Calculated properties

r2SCAN gives BaLuTe2 (space group P4/mmm, No. 123) (using the BaLaTe2 cell parameters) a mean distance to the nearest neighbour of 3.371 Å and a mean distance from the Lu site to its 6 nearest neighbours of 3.372 Å.